First-principles data

formula & system & method & remark & result \\
\hline
a-HfO$_2$ slab with 6.7 surface OH per nm² & reaction O-H* + HfI4 → O-HfI3* + HI, surface cell area 1.19 nm², p = 10 Pa & transition-state theory on rev-vdW-DF2//r2SCAN+rVV10 & not checked against measurements; one patch of a glass that a learned potential made; with estimated vibrations & Arrhenius activation energy for product desorption into the gas phase at 250 °C 0.42 eV; log10(k$_{des}$/s⁻¹) of the gaseous product at 250 °C 11.5 \\
4H-SiC & Cl replacing C (ClC), 4H polytype, charge 0, spin 1/2, on the hexagonal site of C, about Cs symmetry, nucleus: Si with 3 C at 1.83 Å, 1 Cl at 2.51 Å and 3 Si at 2.63 to 2.64 Å, with the most spin & r2SCAN on HSE06 geometries & the isotropic part lacks core polarization & ²⁹Si Fermi contact term -165 MHz; A$_{dip}$(²⁹Si) (A∥ = A$_{iso}$ + 2A_dip) -45.8 MHz \\
S at the Σ3 (111)[1-10] symmetric tilt grain boundary (coherent twin) in fcc Ir & 1.3 solute atoms per nm² & PBEsol & the same calculation in r2SCAN missed its lab check & energy change on moving the solute from its most stable bulk Ir site to the most stable segregation site (negative if bound) -0.21 eV \\
clean m-ZrO$_2$(-111) & O atom (bonded to Mo) of intact adsorbed MoO2Cl2, coverage 0.75 × 10¹⁴ cm⁻² & HSE06 ΔSCF on r2SCAN+rVV10 geometries & its lab check passed, but had no case like this; at best metastable, as a reacted form is lower & O 1s BE (vs. E$_{vac}$ of the adsorbate-free surface, one-point calibration to experiment) 536.03 eV; O 1s chemical shift referenced to the substrate's own O 1s line 0.85 eV \\
amorphous SiO$_2$ layer between (001)-oriented TiN electrodes with an additional 1.7 oxygen atoms per square nanometre & O atom (bonded to 1 Si at 1.60 Å and 1 Ti at 1.88 Å with an angle of 142°; 1.9 Å into the amorphous SiO2 from the electrode's outer plane) in a stack & r²SCAN & one small model of the interface & ground-state QTAIM charge of O -1.48 e; increase in electron population on the core-hole atom from states within about 1 eV of the Fermi energy -0.02 \\
sapphire (Al$_2$O$_3$) & O-O pair ($\mathrm{O_{i}}$–$\mathrm{O_{i}}$), charge -1, spin 1/2, about C1 symmetry, nucleus: Al with 6 O at 1.84 to 2.04 Å, 1.85 Å from the atom with the most spin & HSE06 & this charge is never the stable one; the isotropic part lacks core polarization & ²⁷Al principal hyperfine constant A$_{ii}$ (smallest in magnitude) -27.3 MHz; intermediate-magnitude principal component of A(²⁷Al) -27.8 MHz; largest-magnitude principal value of the ²⁷Al hyperfine tensor -30.2 MHz \\
clean a-InGaZnO$_4$ slab & surface Ga atom (bonded to 4 O, and to N of the adsorbate; 1.7 Å below the adsorbate-free surface's top heavy atom) beside intact adsorbed HfCp(NMe2)3, coverage 0.86 × 10¹⁴ cm⁻² & r2SCAN on r2SCAN+rVV10 geometries & one small patch, and a learned potential made the glass & ground-state QTAIM charge of Ga 1.84 e; Bader charge on Ga in the core-hole state, including the charge of the hole 2.19 e \\
CC(CF3)O adsorbed on Ru(0001) & - & r2SCAN+rVV10//rev-vdW-DF2 & the same calculation in rev-vdW-DF2 missed its lab check & E$_{form}$ using CH$_4$, H$_2$O, HF and H$_2$ gases as references 4.94 eV \\